Simulation summary

crystal  system  functional  result
encounter complex in the gas-phase protolytic reaction of AlH(CH3O)(CH3) with CH3OH yielding AlH(CH3O)2 and CH4  multiplicity: singlet  ωB97X-D3(BJ)  Al-C distance (bond that the reaction breaks) 1.96 Å; Al-C Mayer bond order (bond that the reaction breaks) 1.06; H-O distance (bond that the reaction breaks) 0.98 Å; H-O Mayer bond order (bond that the reaction breaks) 0.91; Al-O distance (bond that the reaction forms) 1.98 Å; Al-O Mayer bond order (bond that the reaction forms) 0.47
intermediate of the gas-phase ligand exchange AlH(C2H5)2 + AlH3 → AlH2(C2H5) + AlH2(C2H5)  spin singlet, original and newly formed bonds coexisting  ωB97X-D3(BJ)  Al-C distance (bond that the reaction forms) 2.13 Å; Al-C Mayer bond order (bond that the reaction forms) 0.58
TS of the ligand exchange Al(CH3)2Cl(g) + SiF4(g) → Al(CH3)ClF(g) + SiF3CH3(g)  reaction path with spin multiplicity 1  ωB97X-D3(BJ)  Al-C distance (breaking bond) 2.02 Å; Al-C Mayer bond order (breaking bond) 0.74; Si-F distance (breaking bond) 1.70 Å; Si-F Mayer bond order (breaking bond) 0.76; Al-F distance (forming bond) 1.88 Å; Al-F Mayer bond order (forming bond) 0.47
ligand-exchange pathway from Al(CH3)2Cl + BCl3 to Al(CH3)Cl2 + BCl2CH3 in the gas phase  -  ωB97X-D3(BJ)  Al-C distance (reacting bond in the first reactant) 1.94 Å; Al-C Mayer bond order (reacting bond in the first reactant) 1.10; Hirshfeld charge on the Al in the first reactant 0.58 e; B-Cl distance (reacting bond in the second reactant) 1.74 Å; B-Cl Mayer bond order (reacting bond in the second reactant) 1.33; Hirshfeld charge on the B in the second reactant 0.16 e
reactant complex of the gas-phase ligand exchange Rh(MeCp)(chd) + Al(CH3)3 → Rh(CH3)(chd) + Al(MeCp)(CH3)2  singlet; chd: 1,3-cyclohexadiene  ωB97X-D3(BJ)  Al-C distance (bond that the reaction forms) 2.96 Å; Al-C Mayer bond order (bond that the reaction forms) 0.12
product complex of the gas-phase ligand exchange PtH(MeCp)(CH3)2 + AlH3 → PtH2(MeCp)(CH3) + AlH2(CH3)  multiplicity: singlet  ωB97X-D3(BJ)  Al-C distance (bond that the reaction forms) 1.97 Å; Al-C Mayer bond order (bond that the reaction forms) 1.05
intermediate of the gas-phase ligand exchange Ru(CH2CHCH2)2(cod) + Al(CH3)3 → Ru(CH2CHCH2)(CH3)(cod) + Al(CH2CHCH2)(CH3)2  singlet, with both the old and the new bonds; cod: 1,5-cyclooctadiene  ωB97X-D3(BJ)  Al-C distance (bond that the reaction forms) 2.21 Å; Al-C Mayer bond order (bond that the reaction forms) 0.40
the transition state of the gas-phase ligand exchange AlH(C2H5)2 + SiH4 → AlH2(C2H5) + SiH3CH2CH3  singlet path  ωB97X-D3(BJ)  Al-C distance (breaking bond) 2.11 Å; Al-C Mayer bond order (breaking bond) 0.57; Si-H distance (breaking bond) 1.68 Å; Si-H Mayer bond order (breaking bond) 0.44; Al-H distance (forming bond) 1.66 Å; Al-H Mayer bond order (forming bond) 0.46